Computed values

compound, case, functional, remark, "q(E_F = E_VBM), a-InGaZnO4 [e]", stable defect charge for the Fermi level at the bottom of the conduction band of amorphous InGaZnO4 [e]
O-vacancy center (2 adjacent O exchanged for 2 N) near the interface in model 2 of the all-amorphous SiO2-on-InGaZnO4 heterostructure, "a-InGaZnO4 side of interface 1, d = 6.6 Å", TASK, one site in one model; shallow levels aren't counted; the defect moves or rebonds away from this site; includes a wider rearrangement of the stack, 4, 0.00